{"formula": "Si(100)-(2×1), with one H on each dimer atom", "case": "reaction Si-H* + HfCl4 → Si-Cl* + HfHCl3, 1.18 nm² cell", "xc": "rev-vdW-DF2//r2SCAN+rVV10", "remark": "not checked against measurements", "ΔE_rxn (separated reactants → adsorbed products) [eV]": 0.52, "reaction energy to the fully separated products, referenced to the separated reactants [eV]": 1.11, "desorption energy E_des of the gas-phase product [eV]": 0.59}
{"formula": "uncovered (111) face of copper", "case": "O atom (bonded to C, and to Cu of the surface; one of 2 alike) of intact adsorbed W(CO)6, 1.14 nm⁻² coverage", "xc": "PBEsol ΔSCF on r2SCAN+rVV10 geometries", "remark": "its lab check passed, but had no case like this; at best metastable, as a reacted form is lower", "O 1s binding energy (referenced to the Fermi level, calibrated to one measured line) [eV]": 531.82}
{"formula": "additional H atom in a-Ti42Si8N50", "case": "mean across supercells, equilibrium occupancy θ = 0.5 at the most stable site, ideal H2 gas", "xc": "RPBE on rescaled r2SCAN geometries", "remark": "not checked against measurements; the glass itself settled at a site, which makes this unsure; a learned potential made the glass", "log₁₀(P_gas/1 bar) at T = 25 °C": -6.2, "log₁₀(P_gas/1 bar) at T = 100 °C": -3.6, "log₁₀(P_gas/1 bar) at T = 400 °C": 1.1}
{"formula": "a parallel bilayer of H-WTe2 on H-MoTe2 midway between AbA BcB and AbA CaC stacking", "case": "sites lettered from the bottom, anions in capitals, strained to a common lattice", "xc": "optB86b-vdW", "remark": "not checked against measurements; sensitive to the choice of valence shells", "relative energy with respect to AbA BcB stacking [meV per unit cell]": 20.37, "interlayer distance between facing atomic planes [Å]": 3.605}
{"formula": "ion-pair production in the gas phase (e + IrCl2 → IrCl⁺ + Cl⁻ + e)", "xc": "PBE0-D3(BJ)//ωB97X-D3(BJ)", "remark": "not checked against measurements", "thermodynamic energy threshold E_thr at 0 K [eV]": 9.46}
{"formula": "yttrium- and titanium-doped Pca2_1 HfO2 with the two dopants on 6.25% and 3.12% of the cation sites respectively and 1.56% of the O sites vacant for charge compensation", "case": "σ = 0, Hf29Y2TiO63 SQS (one configuration), monodomain, direction 1 = longest axis, direction 3 = +P defined from the fluorite structure", "xc": "LDA", "remark": "not checked against measurements", "elastic modulus C44 [GPa]": 86, "elastic modulus C55 [GPa]": 88, "elastic modulus C66 [GPa]": 126}
{"formula": "reactant complex of the gas-phase oxidative addition Ir(EtCp) + H2O → IrH(EtCp)(OH)", "case": "triplet multiplicity", "xc": "ωB97X-D3(BJ)", "entropy change from the isolated reactants at 298 K and 1 bar [J/(mol K)]": -139.7, "net charge of the first reactant fragment from Hirshfeld population analysis [e]": -0.23, "α minus β electron population on the first reactant's atoms": 1.93}
{"formula": "InGaZnO4 (IGZO)", "sg": "P2/m", "case": "O(i)-Hf(In) complex, ordered cations, ground-state configuration in each charge state", "xc": "r2SCAN", "remark": "not checked against measurements", "relaxation volume at charge -1, Fermi level at the top of the valence band [Å³]": 2.5, "ΔV_rel (q = -1, EF = EC) [Å³]": -0.6, "strain derivative of the defect formation energy, dE_f/dε, for biaxial tension in the (001) plane, q = -1, EF at the VBM [meV/%]": -162, "strain sensitivity of the charged-state formation energy at the VBM, q = -1, uniaxial tensile stress along [100], signed per unit tensile strain [meV/%]": -13}
{"formula": "gas-phase reaction Sb(NMe2)3 + H2O → Sb(NMe2)2(OH) + HNMe2", "xc": "transition-state theory on PBE0-D3(BJ)", "remark": "not checked against measurements; the barrier from the reactants' complex may be much higher", "log10 of the effective first-order rate constant in s⁻¹ for 100 Pa of coreactant at 200 °C": 0.5, "log10 of the effective first-order rate constant in s⁻¹ for 100 Pa of coreactant at 300 °C": 0.8, "log10 of the effective first-order rate constant in s⁻¹ for 100 Pa of coreactant at 400 °C": 1.1}
{"formula": "TiAl3 (titanium trialuminide)", "sg": "I4/mmm", "case": "Mo(Ti), chemical potentials bounded by the elemental phases or spontaneous vacancy formation, competing compounds not considered", "xc": "optB86b-vdW on r2SCAN geometries", "remark": "not checked against measurements", "solution energy of Mo under Ti-rich conditions, relative to bulk Mo [eV]": 0.20, "solution energy of Mo under Al-rich conditions, relative to bulk Mo [eV]": -1.41}
{"formula": "gaseous MgH(OMe)⁺", "case": "doublet, cation of: hydrido(methoxo)magnesium", "xc": "ωB97X-D3(BJ)", "Hirshfeld charge on Mg [e]": 0.84, "Hirshfeld partial charge on the terminal hydrogen bound to the central magnesium [e]": -0.17, "Hirshfeld (stockholder) charge of coordinated methoxide [e]": 0.33, "Hirshfeld Nα − Nβ for the Mg atom": 0.02, "Hirshfeld spin population ρ_spin of the single-atom H substituent on the central Mg": 0.00, "sum of Hirshfeld atomic spin populations over the methoxo ligand": 0.98}
{"formula": "ScPtGa", "sg": "Pnma", "case": "r2SCAN structure, axes b < a < c", "xc": "PBEsol", "specific Sharvin conductance, (111) plane [×10¹⁵ S/m²]": 0.589}